We ran DFT-r2SCAN on Cu$_{2}$LaP$_{2}$ (#139) and found that its distance between the nearest copper and phosphorus atoms is 2.35 angstrom and its distance between the nearest lanthanum and phosphorus atoms is 3.13 angstrom.
We ran DFT-r2SCAN on KUTaO6 (Imma) and found that its distance between the nearest tantalum and oxygen atoms is 1.95 angstrom, its distance between the nearest uranium and oxygen atoms is 2.06 angstrom and its distance between the nearest potassium and oxygen atoms is 2.82 angstrom.
We ran DFT-r2SCAN on LaCoRu (Imma) and found that its distance between the nearest cobalt and ruthenium atoms is 2.63 angstrom and its distance between the nearest lanthanum and ruthenium atoms is 2.84 angstrom.
When Bi4(BO3)4(O2) (P-1) is calculated with DFT-r2SCAN, the O–O nearest-neighbor distance is 1.21 angstrom, the distance between the nearest boron and oxygen atoms is 1.36 angstrom and the distance between the nearest bismuth and oxygen atoms is 2.13 angstrom.